r²SCAN+rVV10 gives a (110) superlattice of rutile TiO2 and HfO2 (1 and 3 cation planes in turn, stress-free, space group Pm, the ideal rutile cell's axes a ≤ b) (remark: this method missed its lab check; the cell is polar, so this may be a frozen ferroelectric's response; undoped rutile TiO2 comes out much too soft) a soft-mode frequency along the a axis of 206 cm⁻¹, a frequency of the soft mode polarized along b of 206 cm⁻¹, a soft-mode frequency along the c axis of 253 cm⁻¹, a soft-mode fraction of the ionic dielectric constant along a of 0.36, a fraction of the b-axis ionic permittivity due to the soft mode of 0.36 and a fractional soft-mode contribution to ε<sub>ion</sub> along c of 0.33.
r²SCAN+rVV10 gives one H2 molecule in amorphous Nb2O5 (at one cell's lowest site, centred 2.79 Å from the nearest atom of the undisturbed glass, closest contact H to O 2.54 Å, at rest) (remark: a learned potential made the glass) an overall charge on the molecule by Bader partitioning of 0.00 e, an intramolecular bond length of 0.747 Å, a maximum displacement d<sub>max</sub> of any glass atom of 0.05 Å and a glass strain energy of 0.01 eV.
transition-state theory on rev-vdW-DF2//r²SCAN+rVV10 predicts that the reaction triazole → C2H2N3* + H* (by C-H scission; triazole = 1,2,4-triazole) on bare W(110) (1.13 nm² cell, gas at 10 Pa) (remark: this method missed its lab check on sticking probabilities; a higher saddle may lie on the way; an upper limit; no saddle was found) has a log10 of the reactive sticking coefficient at 250 °C of 0.0.
r²SCAN + one-dimensional multiphonon theory with HSE06 coupling gives the H<sub>i</sub>–V<sub>N</sub> center in α-gallium nitride (spin-polarized, total moment 1 μB at charge state +1 and 0 μB at charge state 0) (remark: one charge is never the lowest (negative U); near or past the s-wave limit, so it only shows fast capture; such values missed their lab check badly, and real capture can be far faster) a direct nonradiative multiphonon electron capture cross section at room temperature, initial charge state +1 of 5.4e-13 cm².
B2GP-PLYP-D3(BJ)//ωB97X-D3(BJ) gives the RhFCl + Cl⁺ + 2e⁻ channel in the electron ionization of gas-phase RhFCl<sub>2</sub> (remark: not checked against measurements) a thermodynamic threshold energy at 0 K of 14.89 eV.
HSE06 gives the F<sub>i</sub>–P<sub>Si</sub> center in α-quartz silica (charge +1, spin 1/2, about C1 symmetry, nucleus: F with 1 Si at 1.64 Å, part of the defect, 3.49 Å from the atom with the most spin) (remark: HSE06, which gave the structure, may spread the hole too far) an integrated spin magnetization in the atom's Voronoi volume of 0.006 electrons and a p contribution to the site's PAW-sphere spin magnetisation of 0.006 electrons.
ωB97M-V/SMD//B3LYP-D4 with no outer waters predicts that the [Pt(C<sub>2</sub>H<sub>8</sub>N<sub>2</sub>)(H<sub>2</sub>O)<sub>2</sub>]2+ cation in aqueous media (square planar, singlet, ligand bound by 2 amine N; ligand, in any protonation state: ethylenediamine) has a highest occupied orbital eigenvalue ε<sub>H</sub> of -9.912 eV, a lowest unoccupied molecular orbital (LUMO) energy (state may be diffuse) of 0.468 eV, a gas-to-solution transfer energy (continuum solvent model) of -875.4 kJ mol⁻¹ and a dipole moment μ about the centre of mass of 1.89 D.
ωB97M-V//ωB97X-D3(BJ) gives gaseous MnOF2 (name: difluorooxomanganese) (remark: not checked against measurements; spin-contaminated) a vertical ionisation energy (VIE) of 11.75 eV, an ionization energy (adiabatic) of 11.54 eV and an E(neutral) − E(anion) at the anion's equilibrium geometry of 3.91 eV.